A neutral Zn antisite on the Al site (13-fold site) in trigonal RhZn2Al6 (space group P31m) (supercell of 27 atoms) was studied in r2SCAN, where its density of electronic states g(E) within roughly 0.4 eV on either side of the Fermi level equals 0.334 states/eV per atom.

monoclinic Li2Ba2ThS5 (space group C2/m) was studied in r2SCAN, where its formation enthalpy equals -2.17 eV per atom.

Within HSE06, the monoclinic FeCr2Se4(110) surface (space group C2/m) (6.8 Å slab) (remark: doubtful: the run may have ended in a false, metastable or unconverged electronic or spin state) is found to have a work function of 5.07 eV.

Within LDA, Y2C2Se (space group P-1) is found to have a density of electronic states g(E) within roughly 0.4 eV on either side of the Fermi level of 0.293 states/eV per atom.

A neutral Hf antisite on the Sb site in tetragonal HfTiSb (space group P4/nmm) (supercell size: 24 atoms, reference: pure elements) was studied in LDA (remark: doubtful: it includes the strain energy of another functional's geometry), where its defect formation enthalpy ΔHf equals 3.41 eV.

monoclinic Co2PtNi2 (space group C2/m) was studied in PBEsol, where its net magnetization equals 1.03 μB/atom.

An isolated sheet of orthorhombic TiGeTe4 (space group Cmc21) (1-layer-thick film) was studied in r2SCAN+rVV10+SOC, where its EA equals 4.15 eV.

monoclinic PbSnS2 (space group P21/c) was studied in HSE06 (remark: doubtful: it includes the strain energy of another functional's geometry), where its formation enthalpy equals -0.51 eV per atom.

Within PBEsol, Fe9Ge (space group C2/m) is found to have a net magnetization of 1.90 μB/atom.

Within HSE06+D3(BJ), a neutral missing Se atom (next to 2 Al and 1 Sb) in monoclinic AlSbSe4 (space group C2/m) (supercell size: 36 atoms, reference: pure elements) (remark: doubtful: it includes the strain energy of another functional's geometry) is found to have a defect formation enthalpy ΔHf of 0.00 eV.

monoclinic AgPdAu2Sn16 (space group P2) was studied in PET-OMAD-S (machine-learned potential), where its volume equals 24.5 Å^3/atom.

A neutral missing O atom (next to 1 W) in trigonal Ba3Sc2WO9 (space group P-3m1) (supercell size: 30 atoms, reference: pure elements) was studied in r2SCAN+D3(BJ)-ATM, where its defect formation enthalpy ΔHf equals 6.46 eV.

Within r2SCAN, tetragonal WIr5Al4 (space group P4/mmm) is found to have a volume of 13.7 Å^3/atom.

Within HSE06, a neutral As antisite on the Ir site in trigonal ZrIrAs (space group P31m) (supercell of 27 atoms) is found to have a density of electronic states g(E) within roughly 0.4 eV on either side of the Fermi level of 0.338 states/eV per atom.

The (10-10) surface of Pb2Sn2SeTe3 (space group R-3m) (3.8 Å film) was studied in HSE12, where its E_vac − E_VBM equals 4.52 eV.

Within BEEF-vdW, the tetragonal YRu2Ge2(100) surface (space group I4/mmm) (8.4 Å slab) is found to have a density of electronic states g(E) within roughly 0.2 eV on either side of the Fermi level of 0.857 states/eV per atom.

tetragonal SrAgO2 (space group P4/mmm) was studied in PBEsol (remark: doubtful: it relaxed to a cell whose proportions differ from the given one's by over 8%), where its volume equals 14.5 Å^3/atom.

Within EAM (force field), the (110) surface of Ta5W4Al (space group P4/mmm) (9.2 Å film) is found to have a surface energy γ of 2.04 J m-2.

the tetragonal HfPd2Au(110) surface (space group P4/mmm) (9.7 Å slab) was studied in HSE06, where its work function equals 4.51 eV.

A neutral Zn antisite on the Cd site in rhombohedral MgCdZn4S6 (space group R3m) (supercell of 48 atoms) was studied in vdW-DF-cx, where its computed widest DOS gap near the Fermi level EF equals 1.744 eV and its computed energy gap between occupied and unoccupied states equals 1.744 eV.

the orthorhombic LuPtAl(001) surface (space group Pnma) (11.5 Å slab) was studied in r2SCAN, where its work function equals 3.43 eV.

A neutral missing In atom (site 1 of 2) in rhombohedral CsYIn2Cl6 (space group R3) (supercell of 30 atoms) was studied in BLYP (remark: doubtful: the moment doesn't fit the electron count, so bands are partly filled on this k-mesh), where its net spin magnetisation per cell equals 0.825 Bohr magnetons and its max. atomic spin moment ms equals 0.352 Bohr magnetons.

Within PBEsol+DMFT, substitutional W on the Ti site in B11 TiAg (sublattice concentration 1/16) is found to have a max. long-lived d moment (PM state) of 0.191 Bohr magnetons and a largest instantaneous d-shell moment m_inst of 1.677 Bohr magnetons.

Within DD-r2SCANH, orthorhombic CaIn2Te4 (space group Cccm) is found to have a computed widest DOS gap near the Fermi level EF of 1.688 eV and a computed energy gap between occupied and unoccupied states of 1.688 eV.

Within HSE06, Se substituting for P (site 3 of 3) in Ga6P5As (space group P-4m2) (1 in 20) is found to have a computed widest DOS gap near the Fermi level EF of 1.775 eV and a computed energy gap between occupied and unoccupied states of 0.000 eV.

Zn substituting for Ni in ZrNi2Si2 (space group I4/mmm) (1 in 10) was studied in PBEsol, where its density of electronic states g(E) within roughly 0.4 eV on either side of the Fermi level equals 0.508 states/eV per atom.

Within r2SCAN, substitutional Y on the In site (11-fold site) in trigonal Pd2In3 (space group P-3m1) (sublattice concentration 1/18) is found to have a ΔE_sub of -0.61 eV.

Within PBEsol, the orthorhombic VW(100) surface (space group Cmmm) (10.7 Å slab) is found to have a surface energy γ of 3.80 J m-2.

Within r2SCAN, orthorhombic Fr3KBr2Cl2 (space group Cmmm) is found to have a me* of 0.37 m0.

A neutral Fe antisite on the Ni site (site 4 of 4) in monoclinic Fe4Co5Ni7 (space group P2/m) (supercell of 32 atoms) was studied in r2SCAN+rVV10, where its density of electronic states g(E) within roughly 0.4 eV on either side of the Fermi level equals 0.671 states/eV per atom, its electron spin polarization in an energy window around EF equals -61.04 %, its net spin magnetisation per cell equals 52.71 Bohr magnetons and its max. atomic spin moment ms equals 3.053 Bohr magnetons.

Substitutional Ni on the Co site in cubic ZrCo2Zn (space group Fm-3m) (sublattice concentration 1/16) was studied in r2SCAN, where its density of electronic states g(E) within roughly 0.4 eV on either side of the Fermi level equals 0.484 states/eV per atom.

Within SCAN+rVV10, the orthorhombic YScInN3(010) surface (space group Pmmn) (9.4 Å slab) is found to have an EA of 2.40 eV.